| formula | space group | theory | result | experiment |
|---|---|---|---|---|
| rhombohedral magnesium titanium ruthenium oxide Mg₁₅Ti₁₆RuO₄₈ | R3 | DFT (r2SCAN) | theoretical density 4.07 g/cc; energy relative to competing phases 31 meV/atom; energy of cohesion 6.20 eV per atom | - |
| cubic calcium cadmium oxide Ca₇CdO₈ | Fm3̄m | DFT (r2SCAN) | theoretical density 3.96 g/cc; energy relative to competing phases 0 meV/atom; energy of cohesion 5.38 eV per atom | - |
| Ta4Mo2Re2O23 | R32 | r²SCAN+rVV10 | theoretical density 6.43 g/cc; energy relative to competing phases 32 meV/atom; energy of cohesion 6.49 eV per atom | - |
| monoclinic Al₁₆Zn₈MnW₆V | P2/m | r²SCAN+rVV10 | theoretical density 7.78 g/cc; energy relative to competing phases 21 meV/atom; energy of cohesion 4.28 eV per atom; density of states at the Fermi level 0.13 per eV per atom | - |
| Mg4Ti7O13(BO3) | P1 | r²SCAN+U | theoretical density 3.71 g/cc | - |
| monoclinic AlPt₃Pd₃MgNaSi₃ | Cm | DFT (r2SCAN) | theoretical density 8.86 g/cc; energy relative to competing phases 84 meV/atom; energy of cohesion 4.85 eV per atom; density of states at the Fermi level 0.31 per eV per atom | - |
| tetragonal ordered CuSe₀.₅S₀.₅ | I4̄2d | DFT (PBEsol) | theoretical density 5.44 g/cc; energy relative to competing phases 27 meV/atom; density of states at the Fermi level 0.79 per eV per atom | - |
| orthorhombic GaZn₂GeSiAs₅ | C222₁ | r²SCAN+rVV10 | theoretical density 5.13 g/cc; energy relative to competing phases 4 meV/atom; energy of cohesion 3.33 eV per atom | - |
| MgNi3N | Pm-3m | DFT (r2SCAN) | theoretical density 6.61 g/cc; energy relative to competing phases 107 meV/atom; energy of cohesion 4.29 eV per atom; density of states at the Fermi level 0.58 per eV per atom | - |
| monoclinic ScAgYNaO₄ | P2₁/m | DFT (r2SCAN) | theoretical density 4.92 g/cc; energy relative to competing phases 37 meV/atom; energy of cohesion 5.69 eV per atom | - |
| tetragonal potassium cobalt phosphide KCo₂P₂ | I4/mmm | DFT (r2SCAN) | theoretical density 4.15 g/cc; energy relative to competing phases -84 meV/atom; energy of cohesion 4.00 eV per atom; density of states at the Fermi level 0.34 per eV per atom | - |
| monoclinic copper cadmium aluminum telluride CuCdAlTe₃ | Cm | r²SCAN+rVV10 | theoretical density 5.52 g/cc; energy relative to competing phases 16 meV/atom; energy of cohesion 3.21 eV per atom | - |
| orthorhombic triboron silicide (SiB₃) | Imma | DFT (r2SCAN) | theoretical density 2.47 g/cc; energy relative to competing phases -43 meV/atom; energy of cohesion 5.85 eV per atom | density 2.52 g/cm³ (orthorhombic) |
| orthorhombic Tc₃Co intermetallic | Pmmn | DFT (r2SCAN) | theoretical density 11.10 g/cc; energy relative to competing phases 13 meV/atom; energy of cohesion 5.87 eV per atom; density of states at the Fermi level 0.78 per eV per atom | - |
| triclinic CuGd₁₅Si₈O₄₀ | P1 | DFT (r2SCAN) | theoretical density 6.65 g/cc; energy relative to competing phases 27 meV/atom; energy of cohesion 6.78 eV per atom | - |
| monoclinic Al₂₂GdSi₆BO₄₈ | Pm | DFT (r2SCAN) | theoretical density 3.82 g/cc; energy of cohesion 6.41 eV per atom | - |